DFT results

Q: What does r2SCAN+SOC give for holes in Rb2PtC2 (space group P-3m1) (remark: The undoped crystal's own electrons and holes change the coefficient by 10 μV/K or more up to 10¹⁹ per cm³ at 900 K, and the second set's often at heavier doping and lower temperature too. Those values hang on the gap, and on giving electrons and holes the same relaxation time. r2SCAN usually makes a gap too narrow. HSE06 gives these bands a gap of 1.49 eV)?
A: The maximum S²σ/τ at 300 K is 67 ×10¹⁰ W/(m K² s), the maximum S²σ/τ at 600 K is 90 ×10¹⁰ W/(m K² s) and the maximum S²σ/τ at 900 K is 110 ×10¹⁰ W/(m K² s).

Q: What does HSE06+SOC give for Sr5Bi2O2 (space group P4/mmm)?
A: The intrinsic carrier density at 300 K is 1.5e+13 cm⁻³, the intrinsic carrier density at 600 K is 2.3e+16 cm⁻³ and the intrinsic carrier density at 900 K is 3.9e+17 cm⁻³.

Q: What does r2SCAN+rVV10 give for Bi3SbS6 (space group P21/m)?
A: The lattice vibrational free energy at 50 K is 27 meV atom⁻¹, the lattice vibrational free energy at 100 K is 21 meV atom⁻¹, the lattice vibrational free energy at 200 K is -2 meV atom⁻¹, the lattice vibrational free energy at 298 K is -37 meV atom⁻¹, the lattice vibrational free energy at 600 K is -187 meV atom⁻¹ and the lattice vibrational free energy at 1000 K is -444 meV atom⁻¹.

Task: estimate the r2SCAN+SOC result for valence-band holes in ordered Mg0.125Zn0.875Se (space group F-43m).
Answer: S at carrier concentration 1e+18 cm⁻³ and T = 900 K 679 μV/K, S at carrier concentration 1e+19 cm⁻³ and T = 900 K 481 μV/K, S at carrier concentration 1e+20 cm⁻³ and T = 900 K 288 μV/K and S at carrier concentration 1e+21 cm⁻³ and T = 900 K 124 μV/K